Simulation summary

Boltzmann equation in the hybrid HSE06 predicts that the manganese vanadium oxide Mn<sub>2</sub>VO<sub>5</sub> (space group C2/m) (temperature: 300) (remark: without scattering by spins) has a mean phonon thermal conductivity at 300 K from Boltzmann transport with the HSE06 hybrid functional of 2.21 W/m-K, a lowest principal lattice thermal conductivity κ<sub>lat</sub> at T = 300 K with the HSE06 hybrid functional of 1.40 W/m-K and a maximum-to-minimum directional phonon thermal conductivity ratio at 300 K from HSE06 of 1.93.
Measurements on CdSe (hexagonal, P63mc) find a thermal conductivity of 0.09 W/(cm K). Boltzmann equation in the hybrid HSE06 predicts that cubic CdSe (space group F-43m) (temperature: 300) has a mean phonon thermal conductivity at 300 K from Boltzmann transport with the HSE06 hybrid functional of 10.28 W/m-K, a min. principal κ<sub>L</sub> (300 K, BTE, HSE06) of 10.28 W/m-K, a κ<sub>L</sub>,max/κ<sub>L</sub>,min at 300 K (HSE06, BTE) of 1.00, a mean relative phonon linewidth at 300 K (BTE, HSE06) of 2.80 % and a κ<sub>C</sub>/(κ<sub>P</sub> + κ<sub>C</sub>) at 300 K (phonon BTE, HSE06) of 1.00 %.
Boltzmann equation in the hybrid HSE06 gives B2 Mg1 O6 Zr1 (space group R-3) (temperature: 300) a mean phonon thermal conductivity at 300 K from Boltzmann transport with the HSE06 hybrid functional of 8.72 W/m-K, a min. principal κ<sub>L</sub> (300 K, BTE, HSE06) of 7.03 W/m-K, a κ<sub>L</sub>,max/κ<sub>L</sub>,min at 300 K (HSE06, BTE) of 1.36, a mean relative phonon linewidth at 300 K (BTE, HSE06) of 1.29 % and a κ<sub>C</sub>/(κ<sub>P</sub> + κ<sub>C</sub>) at 300 K (phonon BTE, HSE06) of 3.45 %.
Boltzmann equation in the hybrid HSE06 gives As4 Cd2 Si1 Sn1 (space group I-4) (temperature: 300) a mean phonon thermal conductivity at 300 K from Boltzmann transport with the HSE06 hybrid functional of 6.89 W/m-K, a min. principal κ<sub>L</sub> (300 K, BTE, HSE06) of 6.56 W/m-K, a κ<sub>L</sub>,max/κ<sub>L</sub>,min at 300 K (HSE06, BTE) of 1.07 and a mean relative phonon linewidth at 300 K (BTE, HSE06) of 1.09 %.
Boltzmann equation in the hybrid HSE06 predicts that ordered Ga<sub>0.5</sub>Al<sub>0.5</sub>Sb (space group P-4m2) (temperature: 300, grain: 20) has a mean phonon thermal conductivity at 300 K from Boltzmann transport with the HSE06 hybrid functional of 45.78 W/m-K, a min. principal κ<sub>L</sub> (300 K, BTE, HSE06) of 43.04 W/m-K, a κ<sub>L</sub>,max/κ<sub>L</sub>,min at 300 K (HSE06, BTE) of 1.10, a mean relative phonon linewidth at 300 K (BTE, HSE06) of 0.40 %, a κ<sub>C</sub>/(κ<sub>P</sub> + κ<sub>C</sub>) at 300 K (phonon BTE, HSE06) of 0.06 % and an isotropically averaged κ<sub>ph</sub> for 20 nm grains at 300 K at the HSE06 level of 4.03 W/m-K.
Boltzmann equation in the hybrid HSE06 predicts that Ag2 Se1 Sn1 Te2 (space group Cmc2<sub>1</sub>) (temperature: 300) has a mean phonon thermal conductivity at 300 K from Boltzmann transport with the HSE06 hybrid functional of 0.78 W/m-K, a min. principal κ<sub>L</sub> (300 K, BTE, HSE06) of 0.74 W/m-K, a κ<sub>L</sub>,max/κ<sub>L</sub>,min at 300 K (HSE06, BTE) of 1.13, a mean relative phonon linewidth at 300 K (BTE, HSE06) of 7.17 % and a κ<sub>C</sub>/(κ<sub>P</sub> + κ<sub>C</sub>) at 300 K (phonon BTE, HSE06) of 10.77 %.
Boltzmann equation in the hybrid HSE06 gives the magnesium cadmium sulfide Mg<sub>2</sub>CdS<sub>3</sub> (space group Cc) (temperature: 300) a mean phonon thermal conductivity at 300 K from Boltzmann transport with the HSE06 hybrid functional of 8.43 W/m-K, a min. principal κ<sub>L</sub> (300 K, BTE, HSE06) of 7.57 W/m-K, a κ<sub>L</sub>,max/κ<sub>L</sub>,min at 300 K (HSE06, BTE) of 1.25 and a mean relative phonon linewidth at 300 K (BTE, HSE06) of 1.12 %.
Boltzmann equation in the hybrid HSE06 gives β-NaVO3 (space group Pnma) (temperature: 300) a mean phonon thermal conductivity at 300 K from Boltzmann transport with the HSE06 hybrid functional of 1.71 W/m-K, a min. principal κ<sub>L</sub> (300 K, BTE, HSE06) of 0.79 W/m-K, a κ<sub>L</sub>,max/κ<sub>L</sub>,min at 300 K (HSE06, BTE) of 4.00, a mean relative phonon linewidth at 300 K (BTE, HSE06) of 7.85 % and a κ<sub>C</sub>/(κ<sub>P</sub> + κ<sub>C</sub>) at 300 K (phonon BTE, HSE06) of 23.76 %.
When Nb2O5 (amorphous) is measured, the thermal conductivity is 1.1 W/(m K) (film, 298 K, after heating to 500 C, picosecond thermoreflectance). Boltzmann equation in the hybrid HSE06 predicts that B-Nb2O5 (space group C2/c) (temperature: 300) has a mean phonon thermal conductivity at 300 K from Boltzmann transport with the HSE06 hybrid functional of 6.81 W/m-K, a min. principal κ<sub>L</sub> (300 K, BTE, HSE06) of 5.53 W/m-K, a κ<sub>L</sub>,max/κ<sub>L</sub>,min at 300 K (HSE06, BTE) of 1.44, a mean relative phonon linewidth at 300 K (BTE, HSE06) of 2.20 % and a κ<sub>C</sub>/(κ<sub>P</sub> + κ<sub>C</sub>) at 300 K (phonon BTE, HSE06) of 8.00 %.
Boltzmann equation in the hybrid HSE06 predicts that ordered Ga<sub>0.2</sub>Al<sub>0.8</sub>Sb (space group Imm2) (temperature: 300) has a mean phonon thermal conductivity at 300 K from Boltzmann transport with the HSE06 hybrid functional of 38.72 W/m-K, a min. principal κ<sub>L</sub> (300 K, BTE, HSE06) of 33.51 W/m-K, a κ<sub>L</sub>,max/κ<sub>L</sub>,min at 300 K (HSE06, BTE) of 1.32, a mean relative phonon linewidth at 300 K (BTE, HSE06) of 0.29 % and a κ<sub>C</sub>/(κ<sub>P</sub> + κ<sub>C</sub>) at 300 K (phonon BTE, HSE06) of 0.45 %.
Boltzmann equation in the hybrid HSE06 predicts that chalcopyrite MgSiAs<sub>2</sub> (temperature: 300) has a mean phonon thermal conductivity at 300 K from Boltzmann transport with the HSE06 hybrid functional of 20.01 W/m-K, a min. principal κ<sub>L</sub> (300 K, BTE, HSE06) of 19.90 W/m-K, a κ<sub>L</sub>,max/κ<sub>L</sub>,min at 300 K (HSE06, BTE) of 1.01, a mean relative phonon linewidth at 300 K (BTE, HSE06) of 0.53 % and a κ<sub>C</sub>/(κ<sub>P</sub> + κ<sub>C</sub>) at 300 K (phonon BTE, HSE06) of 0.62 %.
Boltzmann equation in the hybrid HSE06 predicts that the magnesium tin oxide Mg<sub>2</sub>Sn<sub>3</sub>O<sub>8</sub> (space group P6<sub>3</sub>mc) (temperature: 300) has a mean phonon thermal conductivity at 300 K from Boltzmann transport with the HSE06 hybrid functional of 11.36 W/m-K, a min. principal κ<sub>L</sub> (300 K, BTE, HSE06) of 6.67 W/m-K, a κ<sub>L</sub>,max/κ<sub>L</sub>,min at 300 K (HSE06, BTE) of 2.05, a mean relative phonon linewidth at 300 K (BTE, HSE06) of 1.34 % and a κ<sub>C</sub>/(κ<sub>P</sub> + κ<sub>C</sub>) at 300 K (phonon BTE, HSE06) of 3.51 %.